First-principles data

Compound, Case, Functional, Remark, Result
amorphous In-Ga-Zn oxide (In:Ga:Zn = 10:1:1), "O atom (bonded to 2 In and 1 Zn; 3.46 Å from the defect) at an O vacancy holding two H (charge 0; as two H on metals; the missing O was bonded to 2 In and 1 Ga; nearest metals In at 1.8 Å, In at 2.1 Å, Ga at 2.9 Å, In at 3.2 Å and In at 3.5 Å)", LAK on r²SCAN geometries, such values missed their lab check; a learned potential made the glass, quadrupole coupling C_Q of ¹⁷O 3.89 MHz
amorphous In-Ga-Zn oxide (In:Ga:Zn = 4:2:3), "O atom (bonded to 2 In, 1 Ga and 1 Zn; 3.13 Å from the defect) at an O vacancy holding one H (charge -1; as H on metal; the missing O was bonded to 1 In, 1 Ga and 1 Zn; nearest metals Ga at 1.8 Å, Zn at 2.5 Å, In at 2.6 Å, Zn at 3.0 Å and In at 3.5 Å)", HSE06 on r²SCAN geometries, "such values missed their lab check; a learned potential made the glass; it may ionize in a larger cell; metals trap two of the electrons, and in HSE06 such forms are almost never as stable as charge +1", quadrupole coupling C_Q of ¹⁷O -2.71 MHz
non-crystalline In-Zn oxide of metal composition In:Zn = 1:5, "O atom (bonded to 2 In and 2 Zn; 3.07 Å from the defect) at an O vacancy (charge 0; the missing O was bonded to 4 Zn; nearest metals Zn at 1.7 Å, Zn at 1.7 Å, Zn at 1.8 Å, Zn at 2.4 Å and Zn at 3.2 Å)", DFT (r2SCAN), such values missed their lab check; a learned potential made the glass, quadrupole coupling C_Q of ¹⁷O -1.86 MHz; field-gradient asymmetry η 0.82
a-In–Ga–Zn–O with cation ratio In:Ga:Zn = 3:2:1, "O atom (bonded to 2 Ga and 1 Zn; 2.56 Å from the defect) at interstitial H (charge -1; as H on metal; nearest metals Zn at 1.7 Å, Zn at 1.8 Å, Ga at 3.1 Å, Zn at 3.1 Å and Ga at 3.2 Å)", DFT (r2SCAN), such values missed their lab check; a learned potential made the glass; usually not the lowest form at this charge, quadrupole coupling C_Q of ¹⁷O 5.58 MHz; field-gradient asymmetry η 0.51
amorphous InGaZnO4, "O atom (bonded to 1 In, 1 Ga and 1 Zn; to 1 In, 1 Ga and 2 Zn without the defect; 3.39 Å from the defect) at an O vacancy (charge +2; the missing O was bonded to 4 Zn; nearest metals Zn at 2.3 Å, Zn at 2.4 Å, Zn at 2.4 Å, Zn at 3.3 Å and Zn at 3.4 Å)", LAK on r²SCAN geometries, such values missed their lab check; a learned potential made the glass, quadrupole coupling C_Q of ¹⁷O -2.94 MHz
non-crystalline In-Ga oxide of metal composition In:Ga = 1:2, "O atom (bonded to 3 Ga; 3.21 Å from the defect) at an O vacancy holding two H (charge +2; as one H on metal and a hydroxyl; the missing O was bonded to 2 In and 1 Ga; nearest metals Ga at 1.9 Å, In at 2.7 Å, Ga at 3.0 Å, Ga at 3.2 Å and In at 3.4 Å)", DFT (r2SCAN), such values missed their lab check; a learned potential made the glass, quadrupole coupling C_Q of ¹⁷O 6.24 MHz; field-gradient asymmetry η 0.12
a-In–Ga–Zn–O with cation ratio In:Ga:Zn = 2:1:2, "O atom (bonded to 2 In, 1 Ga and 1 Zn; 2.91 Å from the defect) at interstitial H (charge +1; as a hydroxyl; nearest metals Zn at 2.5 Å, In at 2.6 Å, In at 2.7 Å, Zn at 2.9 Å and In at 3.1 Å)", HSE06 on r²SCAN geometries, such values missed their lab check; a learned potential made the glass, quadrupole coupling C_Q of ¹⁷O -2.84 MHz
amorphous In-Ga-Zn oxide (In:Ga:Zn = 4:1:1), "O atom (bonded to 2 In and 1 Zn; to 2 In and 1 Ga without the defect; 1.54 Å from the defect) at an O vacancy (charge +2; the missing O was bonded to 2 In and 1 Zn; nearest metals Zn at 1.9 Å, In at 1.9 Å, In at 2.3 Å, In at 3.1 Å and In at 3.2 Å)", HSE06 on r²SCAN geometries, "such values missed their lab check; a learned potential made the glass; the sign means little, as η is near 1", quadrupole coupling C_Q of ¹⁷O 5.35 MHz
a-In–Ga–Zn–O with cation ratio In:Ga:Zn = 1:2:1, "O atom (bonded to 2 Ga and 2 Zn; 2.89 Å from the defect) at interstitial H (charge +1; as a hydroxyl; nearest metals Zn at 2.4 Å, Ga at 2.5 Å, In at 2.7 Å, Zn at 2.8 Å and Zn at 2.9 Å)", LAK on r²SCAN geometries, such values missed their lab check; a learned potential made the glass, quadrupole coupling C_Q of ¹⁷O 2.96 MHz
a-In–Ga–Zn–O with cation ratio In:Ga:Zn = 1:3:2, "O atom (bonded to 2 In and 2 Zn; 3.78 Å from the defect) at interstitial H (charge +1; as a hydroxyl; nearest metals Zn at 2.5 Å, Zn at 2.5 Å, In at 2.6 Å, In at 2.7 Å and In at 2.8 Å)", LAK on r²SCAN geometries, such values missed their lab check; a learned potential made the glass, quadrupole coupling C_Q of ¹⁷O 3.33 MHz
non-crystalline Ga-Zn oxide of metal composition Ga:Zn = 2:1, "O atom (bonded to 3 Ga; 2.68 Å from the defect) at interstitial H (charge -1; as a hydroxyl; nearest metals Ga at 2.5 Å, Zn at 2.5 Å, Ga at 2.5 Å, Ga at 2.7 Å and Ga at 2.8 Å)", DFT (r2SCAN), such values missed their lab check; a learned potential made the glass; metals trap two of the electrons, quadrupole coupling C_Q of ¹⁷O 5.90 MHz; field-gradient asymmetry η 0.24
amorphous Ga-Zn oxide (Ga:Zn = 1:2), "O atom (neighbours Zn at 1.88 Å (which has 4 O), Zn at 1.89 Å (3 O), Zn at 1.91 Å (4 O); 3.21 Å from the defect) at an O vacancy (charge 0; the missing O was bonded to 1 Ga and 3 Zn; nearest metals Zn at 1.6 Å, Zn at 1.7 Å, Ga at 1.8 Å, Zn at 2.3 Å and Zn at 3.5 Å)", HSE06 on r²SCAN geometries, such values missed their lab check; a learned potential made the glass, quadrupole coupling C_Q of ¹⁷O 4.75 MHz; field-gradient asymmetry η 0.35
non-crystalline In-Zn oxide of metal composition In:Zn = 2:1, "O atom (bonded to 2 In and 1 Zn; to 2 In and 2 Zn without the defect; 1.69 Å from the defect) at interstitial H (charge +1; as a hydroxyl; nearest metals Zn at 2.5 Å, In at 2.6 Å, In at 2.7 Å, In at 3.1 Å and Zn at 3.1 Å)", HSE06 on r²SCAN geometries, such values missed their lab check; a learned potential made the glass; includes a lasting rearrangement of the glass, quadrupole coupling C_Q of ¹⁷O -3.28 MHz
amorphous In-Ga oxide (In:Ga = 3:1), "O atom (bonded to 2 In and 1 Ga at 1.84 to 2.14 Å), defect-free, quenched sample 6", DFT (r2SCAN), such values missed their lab check; a learned potential made the glass, quadrupole coupling C_Q of ¹⁷O 4.61 MHz; field-gradient asymmetry η 0.23
non-crystalline In-Ga oxide of metal composition In:Ga = 1:5, "O atom (bonded to 1 In and 2 Ga; 3.76 Å from the defect) at an O vacancy holding one H (charge -1; as H on metal; the missing O was bonded to 1 In and 2 Ga; nearest metals Ga at 1.3 Å, Ga at 1.8 Å, In at 2.4 Å, Ga at 3.1 Å and Ga at 3.6 Å)", DFT (r2SCAN), "such values missed their lab check; a learned potential made the glass; the structure isn't a minimum in HSE06; it may ionize in a larger cell; metals trap two of the electrons, and in HSE06 such forms are almost never as stable as charge +1", quadrupole coupling C_Q of ¹⁷O 4.47 MHz; field-gradient asymmetry η 0.78
amorphous Ga-Zn oxide (Ga:Zn = 1:1), "O atom (bonded to 1 Ga and 2 Zn; 2.82 Å from the defect) at an O vacancy holding one H (charge -1; as H on metal; the missing O was bonded to 2 Ga and 2 Zn; nearest metals Ga at 1.7 Å, Zn at 2.1 Å, Ga at 2.3 Å, Zn at 2.4 Å and Zn at 2.8 Å)", DFT (r2SCAN), such values missed their lab check; a learned potential made the glass; it may ionize in a larger cell; metals trap two of the electrons, quadrupole coupling C_Q of ¹⁷O 5.50 MHz; field-gradient asymmetry η 0.70
amorphous In-Zn oxide (In:Zn = 5:1), "O atom (bonded to 3 In and 1 Zn at 2.07 to 2.21 Å), defect-free, quenched sample 6", DFT (r2SCAN), such values missed their lab check; a learned potential made the glass, quadrupole coupling C_Q of ¹⁷O 2.86 MHz; field-gradient asymmetry η 0.41
amorphous Ga-Zn oxide (Ga:Zn = 1:5), "O atom (bonded to 3 Zn at 1.89 to 1.92 Å), defect-free, quenched sample 6", HSE06 on r²SCAN geometries, such values missed their lab check; a learned potential made the glass, quadrupole coupling C_Q of ¹⁷O 5.50 MHz
amorphous In-Ga-Zn oxide (In:Ga:Zn = 5:1:3), "O atom (bonded to 3 In and 1 Zn at 1.91 to 2.38 Å), defect-free, quenched sample 5", DFT (r2SCAN), such values missed their lab check; a learned potential made the glass, quadrupole coupling C_Q of ¹⁷O 1.84 MHz; field-gradient asymmetry η 0.77
a-In–Ga–Zn–O with cation ratio In:Ga:Zn = 1:1:2, "O atom (bonded to 4 Zn; 3.14 Å from the defect) at an O vacancy holding one H (charge -1; as H on metal; the missing O was bonded to 1 In, 1 Ga and 2 Zn; nearest metals In at 2.0 Å, Zn at 2.0 Å, Zn at 2.1 Å, Ga at 2.2 Å and Zn at 3.4 Å)", HSE06 on r²SCAN geometries, "such values missed their lab check; a learned potential made the glass; metals trap two of the electrons, and in HSE06 such forms are almost never as stable as charge +1", quadrupole coupling C_Q of ¹⁷O -1.23 MHz
a-In–Ga–Zn–O with cation ratio In:Ga:Zn = 3:1:1, "O atom (bonded to 3 In; to 4 In without the defect; 3.62 Å from the defect) at an O vacancy holding two H (charge 0; as two H on metals; the missing O was bonded to 2 In and 1 Ga; nearest metals In at 1.8 Å, Ga at 2.0 Å, In at 2.9 Å, Zn at 3.1 Å and In at 3.3 Å)", LAK on r²SCAN geometries, such values missed their lab check; a learned potential made the glass; includes a lasting rearrangement of the glass, quadrupole coupling C_Q of ¹⁷O 3.44 MHz
non-crystalline Ga-Zn oxide of metal composition Ga:Zn = 5:1, "O atom (bonded to 3 Ga; 3.08 Å from the defect) at an O vacancy holding two H (charge 0; as two H on metals; the missing O was bonded to 2 Ga and 1 Zn; nearest metals Ga at 1.7 Å, Ga at 1.9 Å, Zn at 2.0 Å, Ga at 3.0 Å and Ga at 3.2 Å)", DFT (r2SCAN), such values missed their lab check; a learned potential made the glass, quadrupole coupling C_Q of ¹⁷O 6.48 MHz; field-gradient asymmetry η 0.12
amorphous In-Ga oxide (In:Ga = 1:1), "O atom (bonded to 3 Ga; 3.45 Å from the defect) at an O vacancy (charge +2; the missing O was bonded to 1 In and 2 Ga; nearest metals In at 2.2 Å, Ga at 2.4 Å, Ga at 2.8 Å, In at 2.9 Å and In at 3.4 Å)", HSE06 on r²SCAN geometries, such values missed their lab check; a learned potential made the glass; includes a lasting rearrangement of the glass, quadrupole coupling C_Q of ¹⁷O 4.68 MHz
amorphous In-Ga-Zn oxide (In:Ga:Zn = 5:1:6), "O atom (bonded to 2 In and 2 Zn; 2.38 Å from the defect) at interstitial H (charge -1; as H on metal; nearest metals Zn at 1.6 Å, Zn at 1.9 Å, In at 2.0 Å, Zn at 2.2 Å and In at 3.4 Å)", HSE06 on r²SCAN geometries, such values missed their lab check; a learned potential made the glass; usually not the lowest form at this charge, quadrupole coupling C_Q of ¹⁷O -3.00 MHz